Cr3Si-type Ta3Pt | PBEsol | bulk elastic modulus 244 GPa